First-principles data

- gas-phase reaction MoCpEt(CO)3 + NH3 → MoCp(NH2)(CO)3 + C2H6: PBE0-D3(BJ) (remark: not checked against measurements; the barrier from the reactants' complex may be much higher) one-step enthalpic barrier at 298 K, measured from the isolated reactants 218.0 kJ mol⁻¹, activation entropy ΔS‡ at 298 K and 1 bar, elementary step, referenced to the isolated reactants -134 J/(mol K)
- the gas-phase reaction Si(OCH3)3(CH2CH2CH3) + cyclo[OSiH2OSiH2] → Si(OCH3)2(CH2CH2CH3)(OSiH2OSiH2OCH3), second reactant: a molecular model of a siloxane ring of two Si; surface modeled: silica: r²SCAN-D4//ωB97X-D3(BJ) (remark: not checked against measurements) enthalpic barrier at 298 K from infinitely separated reactants along the singlet reaction path -6.2 kJ mol⁻¹
- gas-phase reaction SiH3N(CH3)2 → SiHN(CH3)2 + H2: optB88-vdW//PBE0-D3(BJ) (remark: the same calculation in ωB97M-V missed its lab check on main-group barriers) ΔH‡ at 298 K for one step 231.1 kJ mol⁻¹
- gas-phase reaction InMe2(NiPr2) → InHMe2 + iPrN=CMe2: ωB97M-V//PBE0-D3(BJ) (remark: not checked against measurements) enthalpy of activation, ΔH‡, at T = 298 K for one step 120.1 kJ mol⁻¹, Δ‡G (one step, 298 K, 1 bar) 124 kJ mol⁻¹, Δ‡G (one step, 500 K, 1 bar) 125 kJ mol⁻¹, Δ‡G (one step, 700 K, 1 bar) 125 kJ mol⁻¹
- gas-phase reaction Mo(CH2CHCH2)4 → Mo(CH2CHCH2)2(CH2CHCH) + CH3CHCH2: ωB97M(2)//PBE0-D3(BJ) (remark: the same calculation in ωB97M-V missed its lab check on main-group barriers) ΔH‡ at 298 K for one step 235.8 kJ mol⁻¹
- gas-phase reaction Se(OEt)2 + NH3 → Se(NH2)(OEt) + EtOH: ωB97M-V//PBE0-D3(BJ) (remark: not checked against measurements; the barrier from the reactants' complex may be much higher) one-step enthalpic barrier at 298 K, measured from the isolated reactants 137.5 kJ mol⁻¹, one-step Gibbs activation energy at 298 K and 1 bar with respect to the free reactants 184 kJ mol⁻¹, one-step Gibbs activation energy at 500 K and 1 bar with respect to the free reactants 216 kJ mol⁻¹, one-step Gibbs activation energy at 700 K and 1 bar with respect to the free reactants 247 kJ mol⁻¹
- the gas-phase oxidative addition IrCl3 + HCl → IrHCl4: CCSD(T)//ωB97X-D3(BJ) (remark: the same calculation in ωB97M-V missed its lab check on activation energies; strong spin-orbit coupling is left out; its basis overbinds saddles with such heavy atoms, so the barrier is probably too low) activation enthalpy ΔH‡ at 298 K for the triplet pathway from isolated reactants -4.3 kJ mol⁻¹
- WO2Cl2 + HCOOH → WO2(HCOO)Cl + HCl (gas-phase protonolysis): CCSD(T)//ωB97X-D3(BJ) (remark: the same calculation in ωB97M-V missed its lab check on activation energies; a lower saddle may exist; its basis overbinds saddles with such heavy atoms, so the barrier is probably too low) enthalpic barrier at 298 K from infinitely separated reactants along the singlet reaction path 25.3 kJ mol⁻¹
- gas-phase reaction SiHMe(OEt)2 + NH3 → SiHMe(NH2)(OEt) + EtOH: PBE0-D3(BJ) (remark: not checked against measurements; the barrier from the reactants' complex may be much higher) one-step enthalpic barrier at 298 K, measured from the isolated reactants 100.7 kJ mol⁻¹, activation entropy ΔS‡ at 298 K and 1 bar, elementary step, referenced to the isolated reactants -163 J/(mol K)
- gas-phase reaction BiH3 + H2O → BiH2(OH) + H2: ωB97M(2)//PBE0-D3(BJ) (remark: not checked against measurements; the barrier from the reactants' complex may be much higher) one-step enthalpic barrier at 298 K, measured from the isolated reactants 159.7 kJ mol⁻¹
- gas-phase reaction MoCl5 + SiF(OSiH3)3 → MoCl4F + SiCl(OSiH3)3, second reactant: a molecular model of a fluoride; surface modeled: silica: r²SCAN-D4//ωB97X-D3(BJ) (remark: not checked against measurements) activation enthalpy at 298 K relative to the separated reactants on the doublet surface 76.4 kJ mol⁻¹
- SiCl4 + H2O2 → SiCl3OOH + HCl (gas-phase protonolysis): CCSD(T)//ωB97X-D3(BJ) (remark: the same calculation in ωB97M-V missed its lab check on activation energies) enthalpic barrier at 298 K from infinitely separated reactants along the singlet reaction path 105.9 kJ mol⁻¹
- gas-phase reaction SnMe3(iBu) → SnHMe3 + Me2C=CH2: r²SCAN-D4//PBE0-D3(BJ) (remark: not checked against measurements) enthalpy of activation, ΔH‡, at T = 298 K for one step 270.3 kJ mol⁻¹
- gas-phase reaction SiH2(NHtBu)2 + H2O → SiH(NHtBu)2(OH) + H2: ωB97M-V//PBE0-D3(BJ) (remark: not checked against measurements; the barrier from the reactants' complex may be much higher) one-step enthalpic barrier at 298 K, measured from the isolated reactants 119.2 kJ mol⁻¹, one-step Gibbs activation energy at 298 K and 1 bar with respect to the free reactants 167 kJ mol⁻¹, one-step Gibbs activation energy at 500 K and 1 bar with respect to the free reactants 200 kJ mol⁻¹, one-step Gibbs activation energy at 700 K and 1 bar with respect to the free reactants 233 kJ mol⁻¹
- AlH(CH3)2 + NH2 → Al(CH3)2 + NH3 (abstraction, gas phase): r²SCAN-D4//ωB97X-D3(BJ) (remark: the same calculation in ωB97M-V missed its lab check on activation energies; the saddle lies below the separated products) activation enthalpy at 298 K relative to the separated reactants on the doublet surface -116.3 kJ mol⁻¹
- gas-phase reaction Si(CH3)3(OCH3) + B(OH)(OSiH3)2 → Si(CH3)3(OB(OSiH3)2) + CH3OH, second reactant: a molecular model of boron's hydroxyl; surface modeled: silica: PW6B95-D3(BJ)//ωB97X-D3(BJ) (remark: not checked against measurements) enthalpic barrier at 298 K from infinitely separated reactants along the singlet reaction path 106.5 kJ mol⁻¹